We ran DFT-r2SCAN on AuAsTe (Cm) (remark: doubtful: it includes the strain energy of another functional's geometry) and found that its formation enthalpy is -0.01 eV per atom.